Simulation summary

## BiBr₁₂Cs₄Nb (R3̄m, No. 166)
PBEsol results
remark: doubtful
electron band mass: 3.64 m_0